Simulation summary

At the MACE-MPA-0 (machine-learned potential) level, CuAl2Ga3O8 (space group R3m) shows an E_form of -2.15 eV atom⁻¹.
At the SevenNet-l3i5 (machine-learned potential) level, trigonal Sc3InO6 (space group P-3m1, no. 164) shows an E_form of -2.95 eV atom⁻¹.
At the r2SCAN meta-GGA level, monoclinic ordered YHf0.75Zr0.25Bi (space group C2/m, no. 12) shows an E_form of -0.60 eV atom⁻¹.
At the DFT (PBEsol) level, cubic Mg2Sc6C (space group Fm-3m, no. 225) shows an E_form of -0.20 eV atom⁻¹.
According to PBEsol+D3(BJ), trigonal InGaAl4N6 (space group P3m1, no. 156) (remark: doubtful: it includes the strain energy of another functional's geometry) has an E_form of -1.24 eV atom⁻¹.
At the r2SCAN meta-GGA level, Ta5NbAs2P4 (space group P1) shows an E_form of -0.90 eV atom⁻¹.
At the TM level, tetragonal MgAgP (space group P4/nmm, no. 129) shows an E_form of -0.29 eV atom⁻¹.
At the r2SCAN meta-GGA level, rhombohedral CaGa2As2 (space group R-3m, no. 166) shows an E_form of -0.78 eV atom⁻¹.
According to revTPSS, Cs2KInCl4 (space group P2/m) (remark: doubtful: it includes the strain energy of another functional's geometry) has an E_form of -1.68 eV atom⁻¹.
According to DFT-LDA, cubic ScTiAl4 (space group F-43m, no. 216) (remark: doubtful: it includes the strain energy of another functional's geometry) has an E_form of -0.43 eV atom⁻¹.
According to SevenNet-l3i5 (machine-learned potential), La2SnN (space group R-3m) has an E_form of -1.04 eV atom⁻¹.
According to MACE-MPA-0 (machine-learned potential), ZnZrO3 (space group R3c) has an E_form of -2.66 eV atom⁻¹.
At the PET-OMAD-S (machine-learned potential) level, B19 MoIr (space group Pmma) shows an E_form of -0.33 eV atom⁻¹.
At the r2SCAN meta-GGA level, orthorhombic Cs2Rb2AuI2Br (space group Cmmm, no. 65) shows an E_form of -1.52 eV atom⁻¹.
According to DFT (PBEsol), Ta6WPt (space group I4/mmm) has an E_form of -0.20 eV atom⁻¹.
According to DFT (PBEsol), monoclinic La3Y3InGa2Ge3 (space group C2, no. 5) has an E_form of -0.75 eV atom⁻¹.
At the PBEsol+D3(BJ) level, triclinic Se5S3 (space group P1, no. 1) (remark: doubtful: it relaxed to a cell whose proportions differ from the given one's by over 8%) shows an E_form of 0.04 eV atom⁻¹.
According to HSE06 hybrid DFT, orthorhombic ordered GeS0.6Se0.4 (space group Immm, no. 71) (remark: doubtful: it includes the strain energy of another functional's geometry) has an E_form of -0.13 eV atom⁻¹.
At the SG4 level, SrCa3Rh6Zn2 (space group R3m) shows an E_form of -0.34 eV atom⁻¹.
According to DFT (PBEsol), monoclinic PbSn4Te5 (space group C2/m, no. 12) has an E_form of -0.31 eV atom⁻¹.
At the mBEEF level, NaAsSe2 (space group R-3m) shows an E_form of -0.52 eV atom⁻¹.
According to SevenNet-l3i5 (machine-learned potential), tetragonal ZrTa3Si4Te4 (space group I4mm, no. 107) (remark: doubtful: it includes the strain energy of another functional's geometry) has an E_form of -0.52 eV atom⁻¹.
At the AM05 level, AlSnS2 (space group R-3m) shows an E_form of -0.70 eV atom⁻¹.
According to DFT-LDA, orthorhombic ordered Sr0.5Ca0.5SnO3 (space group Imm2, no. 44) (remark: doubtful: it includes the strain energy of another functional's geometry) has an E_form of -2.59 eV atom⁻¹.